trigonal CoNiTe4 [#164], 1 + 1 superlattice by DFT (r2SCAN) (remark: doubtful: it includes the strain energy of another functional's geometry) → E_f -0.20 eV/atom
tetragonal ordered Sr0.5Ca0.5H2 [#123], 1 + 1 superlattice by PBE+D3(BJ) → E_f -0.57 eV/atom
tetragonal MnCrRhCo [#123], 2 + 2 superlattice by RPBE (remark: doubtful: it includes the strain energy of another functional's geometry) → E_f 0.04 eV/atom
trigonal ordered Cd0.25Hg0.25Zn0.5S0.5Se0.5 [#156], 3 + 3 superlattice by SCAN (remark: doubtful: it includes the strain energy of another functional's geometry) → E_f -0.63 eV/atom
orthorhombic TaWMo4 [#67], 2 + 2 superlattice by DFT (PBEsol) → E_f -0.05 eV/atom
orthorhombic hafnium germanate [#65] by RPBE (remark: doubtful: it includes the strain energy of another functional's geometry) → E_f -2.24 eV/atom
monoclinic PdPtGeSi [#6], 1 + 1 superlattice by DFT (r2SCAN) (remark: doubtful: it includes the strain energy of another functional's geometry) → E_f -0.52 eV/atom
CuAgIn5Sn [P4mm], 2 + 2 superlattice by DFT (r2SCAN) → E_f 0.06 eV/atom